Q: What does OFR2 give for Cu3Ni3Sn2 (Fmmm) (-3% biaxial strain parallel to (100))?
A: The mean density of states in a window of roughly ±0.2 eV centred on EF is 0.506 states/eV per atom.

Q: What does PBEsol give for FrI2Tl (R-3m)?
A: The volume per atom is 49 Å^3/atom.

Q: What does r2SCAN give for Sr3Bi2O8 (R-3m)?
A: The harmonic mean of the directional hole effective masses is 0.948 m₀.

Task: estimate the PBEsol result for Ga2InPSb2 (Cm).
Answer: volume per atom 27 Å^3/atom

Q: What does PET-OMat-S (machine-learned potential) give for GaMg4Zn (I422)?
A: The formation energy per atom is -0.1 eV per atom.

Q: What does LDA (VWN) give for LiO2Ta (P63/mmc)?
A: The harmonic mean of the directional hole effective masses is 0.661 m₀.

Q: What does LDA give for VS2 (R-3m) (+1.6% biaxial strain in the (0001) plane) (remark: doubtful)?
A: The E(ε) − E(0) is 5.633 meV atom⁻¹ and the average in-plane stress (tensile positive) is 3.243 GPa.

Q: What does r²SCAN+SOC give for C4Nb2TiW (P3m1)?
A: The computed Eg is 0.0 eV.

Q: What does PBEsol give for Na2PdSe2 (Cmc21) (remark: doubtful)?
A: The static k value is 14.

Q: What does GW (G0W0 from r²SCAN) give for AlSe3TeTlZn (P1) (-0.5% biaxial strain parallel to (001))?
A: The computed Eg is 1.5 eV.

Q: What does r2SCAN give for lutetium pyrogermanate (C2/m)?
A: The unit-cell parameter a is 6.861 angstrom, the b lattice parameter is 8.991 angstrom, the c-axis length is 4.953 angstrom, the crystal density is 6.756 g/cm³, the ⟨dNN⟩ is 1.827 angstrom and the conventional unit cell angle β is 102.4 degrees.

Q: What does r²SCAN50 give for Mg4ZnS5 (R-3m)?
A: The computed Eg is 5.6 eV.